* amorphous Ga2O3, defect-free, quenched sample 2: LAK ΔSCF on r2SCAN geometries (remark: such values missed their lab check; a learned potential made the glass) change in the average O 1s − Ga 2p binding energy difference relative to crystalline β-Ga2O3 -0.10 eV
* polar orthorhombic (Pca2_1) ZrO2, Gd on 6.25% of cation sites, Si on 3.12% of cation sites, compensating O vacancies on 1.56% of O sites, fully relaxed, one Zr29Gd2SiO63 special quasirandom structure (SQS), single-domain, x_1 along the long axis and x_3 along P, with P referenced to fluorite: DFT-LDA (remark: not checked against measurements; functionals disagree widely) d33 -2.3 pm/V, d33,f with in-plane substrate clamping, along c -2.61 pm/V
* wurtzite Al0.75Sc0.25N containing 16.7 at.% lanthanum relative to total cations, σ = 0, monodomain, single SQS configuration, Al28Sc12La8N48: DFT (r2SCAN) (remark: not checked against measurements) C11 220 GPa, C12 126 GPa, C13 112 GPa, C33 215 GPa, C44 66 GPa
* AlH2Br adsorbed on Al-terminated Al3Ti(110): detailed balance with unit sticking on rev-vdW-DF2 (remark: this method missed its lab check on binding energies) base-10 logarithm of the desorption rate constant in s⁻¹ at 200 °C -2.9, base-10 logarithm of the desorption rate constant in s⁻¹ at 300 °C 0.6, base-10 logarithm of the desorption rate constant in s⁻¹ at 400 °C 3.0
* wurtzite-type Al0.67Sc0.33N with zinc substituted on 8.33% and titanium on 8.33% of the cation sites, fully relaxed, single Al24Sc16Ti4Zn4N48 SQS: hybrid DFT (HSE06) (remark: not checked against measurements) unit-cell edge length a 3.305 Å, unit-cell edge c 4.977 Å
* ZnGaInO4 (space group P2/m, no. 10), Ga-on-In antisite, cation-ordered structure, lowest-energy configuration for each charge state: DD-r2SCAN (remark: not checked against measurements) minimum principal component of the elastic dipole tensor for q = 0 (positive = expansive) -12.0 eV, median of the three elastic dipole tensor eigenvalues for the defect with charge 0 (positive when the crystal tends to expand) -11.3 eV, largest principal value of the elastic dipole tensor in charge state 0 (positive for lattice expansion) -4.6 eV
* clean AlN(10-10) surface, surface N atom (bonded to 3 Al, and to Si of the adsorbate; 0.2 Å above the adsorbate-free surface's top heavy atom) beside reacted SiCl4 (split into Cl3Si (on Al and N) and Cl (on Al)), coverage 1.08 × 10¹⁴ cm⁻²: r2SCAN ΔSCF on r2SCAN+rVV10 geometries (remark: its lab check passed, but had no case like this; other products may be lower) N 1s BE (vs. E_vac of the adsorbate-free surface, one-point calibration to experiment) 402.63 eV, XPS chemical shift of N 1s from the substrate component 1.52 eV, initial-state part of BE(N 1s) − BE(substrate N 1s) 1.39 eV, core-hole screening contribution to the N 1s BE shift relative to the substrate signal 0.13 eV
* β-Si3N4(0001) with 6.0 NH2 and 6.0 NH per nm², etch step (*N)2(*NH)SiF + HF(g) + H2O(g) → (*N)(*NH)SiF2 + *NH + H2O(g) (HF breaking the Si-N back bond (to *N), with H2O as the proton's relay), 1.50 nm² cell: r2SCAN+rVV10 (remark: the saddle covers only a later part of the step) lower-bound estimate of the imaginary harmonic frequency at the transition state 74 cm^-1
* aqueous cleavage of the Si-H bond of Si(OSiH3)(SiH3)(OH)-H (a cluster model of silicon with oxygen) by water, +3 explicit H2O, pure H2O, associative: ωB97M-V/C-PCM//B3LYP-D4 (remark: this method missed its lab check; the change with temperature is unreliable) log10 of the pseudo-first-order Eyring rate constant per bond in s⁻¹ at 80 °C in pure water -2.9, log10 of the pseudo-first-order Eyring rate constant per bond in s⁻¹ at 160 °C in pure water -1.6
* CCHCHCCHC adsorbed on Si-terminated C49-TiSi2(021) (axes a < c < b): rev-vdW-DF2 (remark: this method missed its lab check) reaction energy of formation from gaseous CH4 and gaseous H2 6.98 eV
* beta-WB (space group Cmcm), r2SCAN structure, axes c < a < b: r2SCAN + SOC Fermi velocity averaged over the Fermi surface 7.79 ×10⁵ m/s
* vapor-phase elimination of atomic F from VOF to give VO: PBE0-D3(BJ)//ωB97X-D3(BJ) (remark: not checked against measurements) ΔE_diss(0 K) 5.47 eV